Calculated properties

compound; space group; case; functional; remark; result
YNbN2S; P-6m2; (11-20) surface, 5.5 Å film; PBEsol; -; specific surface energy 1.03 J/m2
intermetallic W₂Mo; P3̄m1, no. 164; -; LDA; -; "density of electronic states g(E) within roughly 0.2 eV on either side of the Fermi level 0.505 states/eV per atom; mean magnitude of the group velocity on the Fermi surface 7.975 10⁵ m/s"
(112̄0) intermetallic CoFe surface; R3̄m, no. 166; 8.9-Å-thick slab; PBE; -; "mean nearest-neighbour distance 2.438 angstrom; z_max − z_min of the slab's atomic positions 7.638 angstrom; minimum interatomic distance 2.362 angstrom"
(110) 3C-SiC surface; F4̄3m, no. 216; H-terminated 6.2 Å slab; PBE+D3(BJ); -; E_vac − E_VBM 5.16 eV
Ge5 Si1; I4̄m2, no. 119; neutral antisite germanium on the silicon sublattice, 30-atom simulation cell, Ge-rich chemical potentials; PBE; doubtful: it includes the strain energy of another functional's geometry; energy of formation 0.13 eV
(112̄0) Br1 Cl2 I1 Sr2 surface; R3m, no. 160; 4.8-Å-thick slab; PBE; -; E_vac − E_VBM 6.35 eV
(100) Ge1 Ni2 Si1 surface; P2₁, no. 4; 9.2-Å-thick slab; PBE; -; workfunction 4.46 eV
YIn₂Cu₃O₆ (yttrium indium copper oxide); C2/m, no. 12; (010) slab, 5.1-Å-thick slab; PBEsol; -; E_vac − E_VBM 4.79 eV
SnGe (tin germanide); F4̄3m, no. 216; (110) slab, H-terminated 4.3 Å slab; PBE+D3(BJ); -; E_vac − E_VBM 4.85 eV
TaNbN₂ (tantalum niobium nitride); Amm2, no. 38; (100) slab, 13.3-Å-thick slab; HSE06; -; computed band gap 0.00 eV
Ge2 Sb4 Se1 Te7; Cm, no. 8; nanosheet, 1-layer slab; rev-vdW-DF2; doubtful; E_vac − E_VBM 4.79 eV
(110) intermetallic LiPdAgIn surface; F4̄3m, no. 216; 4.5-Å-thick slab; PBEsol; -; computed band gap 0.00 eV